First-principles data

Ba2FeTeO6 (I4/mmm) was studied in r2SCAN+U, where its formation energy from the elements equals -2.3 eV per atom. EuCdSbH (P4/nmm) was studied in DFT-r2SCAN, where its formation energy from the elements equals -0.7 eV per atom. manganese sulfide (MnS3) (C2/m) was studied in DFT-PBE, where its formation energy from the elements equals -0.3 eV per atom. lithium strontium niobium oxide (LiSr3NbO6) (R-3c) was studied in DFT-r2SCAN, where its formation energy from the elements equals -3.0 eV per atom. Within r2SCAN+D4, bismuth antimonide (BiSb) (Pnma) is found to have a formation energy from the elements of 0.0 eV per atom. lithium strontium silver nitride (LiSr2AgN2) (P4_2/mnm) was studied in DFT-r2SCAN, where its formation energy from the elements equals -0.5 eV per atom. CsAu3O2 (P-3m1) was studied in DFT-r2SCAN, where its formation energy from the elements equals -0.5 eV per atom. ordered Mg1.5Zn1.5N2 (Pa-3) was studied in DFT-HSE06, where its formation energy from the elements equals -0.4 eV per atom. Sr2CoO2Cl2 (I4/mmm) was studied in r2SCAN+U, where its formation energy from the elements equals -2.5 eV per atom. Within r2SCAN+rVV10, Eu2TeCl2 (P-3m1) is found to have a formation energy from the elements of -2.5 eV per atom. sodium lead selenide (Na2Pb2Se3) (C2/c) was studied in r2SCAN+rVV10, where its formation energy from the elements equals -0.9 eV per atom. Within rev-vdW-DF2, WTeSe (R3m) is found to have a formation energy from the elements of -0.3 eV per atom.